Simulation summary

- AlPdNi6 in P4/mmm: r²SCAN Ni 3d partial density of states at the Fermi level per eV per Ni atom 0.98, Pd 4d partial density of states at the Fermi level per eV per Pd atom 0.69, Al 3p partial density of states at the Fermi level per eV per Al atom 0.20
- SrRh2P2 in P3221: HSE calculated band gap 0.4 eV
- InBiO4 in P2/c: r²SCAN bulk modulus K 146 GPa
- CsWP2O8 in C2/m: r2SCAN+U Bader partial charge averaged over Cs sites 0.93 e, Bader partial charge averaged over W sites 3.04 e, Bader partial charge averaged over P sites 3.88 e, Bader partial charge averaged over O sites -1.47 e
- Ag4Te in I4/m: r²SCAN color coordinate L* 78, CIELAB a* (+ red, − green) -4, colour coordinate b* 1, C* (CIELAB color) 4
- BaCa3Mg in Pm-3m: r²SCAN volume magnetization μ0M 0.030 T, spin polarization at the Fermi level -42 %
- UGa2PbCl8 in P2/m: r2SCAN+rVV10 minimum U–Cl interatomic distance 2.56 Å, minimum Ga–Cl interatomic distance 2.71 Å, minimum Pb–Cl interatomic distance 2.85 Å
- CrMn3MgO8 in Cm: r2SCAN+U elastic stiffness constant C46 15.7 GPa